Calculated properties

Q: What does r2SCAN+rVV10 give for SrYInCl6 (P-31c)?
A: The average electron effective mass is 1.70 m0.

Q: What does r2SCAN meta-GGA give for GeO2 (Fddd)?
A: The average electron effective mass is 0.42 m0.

Task: estimate the r2SCAN+rVV10 result for Tl2Bi2SnO6 (P-3).
Answer: average electron effective mass 0.51 m0

Task: estimate the r2SCAN meta-GGA result for LiBa2AgH6 (Fm-3m).
Answer: average electron effective mass 0.53 m0

Task: estimate the r2SCAN+U result for FeThF6 (I4/mmm).
Answer: average electron effective mass 3.00 m0

Q: What does r2SCAN+rVV10 give for K4TlCl5 (Immm)?
A: The average electron effective mass is 0.90 m0.

Q: What does r2SCAN meta-GGA give for Li4FeN2 (lithium nitridoferrate(II)) (P-1)?
A: The average electron effective mass is 1.70 m0.

Task: estimate the r2SCAN+rVV10 result for Cs2ZrBr4F2 (C2/m).
Answer: average electron effective mass 3.10 m0

Q: What does r2SCAN+U+rVV10 give for LiMnInBr4 (P2_1/m)?
A: The average electron effective mass is 1.50 m0.

Q: What does r2SCAN meta-GGA give for NaIn2GaF6 (Fm-3m)?
A: The average electron effective mass is 0.48 m0.

Q: What does r2SCAN meta-GGA give for Np(SO4)2 (C2/m)?
A: The average electron effective mass is 11.00 m0.

Q: What does r2SCAN+U give for CdNiF5 (C2/c)?
A: The average electron effective mass is 1.60 m0.

Task: estimate the r2SCAN+rVV10 result for NdBr2F (R3m).
Answer: average electron effective mass 0.95 m0

Task: estimate the r2SCAN+rVV10 result for C10H8Cl2MnN2 (Pban).
Answer: average electron effective mass 3.80 m0

Q: What does r2SCAN meta-GGA give for BaAu2F8 (I422)?
A: The average electron effective mass is 5.80 m0.

Task: estimate the r2SCAN+U+rVV10 result for Pb2FeO2BrCl (Cm).
Answer: average electron effective mass 0.43 m0

Q: What does r2SCAN meta-GGA give for Ag2HfTeO6 (R3)?
A: The average electron effective mass is 0.37 m0.

Task: estimate the r2SCAN meta-GGA result for CsBC4N4 (I4_1/a).
Answer: average electron effective mass 15.00 m0

Q: What does r2SCAN+rVV10 give for C6H6CoNO3P (P-1)?
A: The average electron effective mass is 2.50 m0.

Q: What does r2SCAN meta-GGA give for Zr3Au4Sn4 (I-42m)?
A: The average electron effective mass is 0.66 m0.

Q: What does r2SCAN+rVV10 give for C14H14FeO7 (P2_1)?
A: The average electron effective mass is 13.00 m0.

Task: estimate the r2SCAN+rVV10 result for K2SiSeS2 (C2/m).
Answer: average electron effective mass 0.85 m0

Q: What does r2SCAN meta-GGA give for Na3Mn2SbS6 (C2/m)?
A: The average electron effective mass is 1.30 m0.

Task: estimate the r2SCAN meta-GGA result for Cs3TlF6 (I4/mmm).
Answer: average electron effective mass 0.69 m0

Q: What does r2SCAN+rVV10 give for AgPuTeSe (C2/m)?
A: The average electron effective mass is 15.00 m0.

Task: estimate the r2SCAN+rVV10 result for CsPaOS2 (P2_1/m).
Answer: average electron effective mass 32.00 m0

Q: What does r2SCAN meta-GGA give for Mg2OSe (Pmmn)?
A: The average electron effective mass is 0.27 m0.

Task: estimate the r2SCAN+rVV10 result for TlNdTe2 (R-3m).
Answer: average electron effective mass 0.57 m0

Task: estimate the r2SCAN+rVV10 result for CuH3IO6·H2O (P2_12_12_1).
Answer: average electron effective mass 9.70 m0

Q: What does r2SCAN meta-GGA give for BaGe(BO3)2 (R-3)?
A: The average electron effective mass is 1.20 m0.

Q: What does r2SCAN+rVV10 give for Cs5AgBr4 (I4/mmm)?
A: The average electron effective mass is 0.45 m0.

Q: What does r2SCAN meta-GGA give for Sr3TeO6 (strontium orthotellurate) (P-1)?
A: The average electron effective mass is 0.54 m0.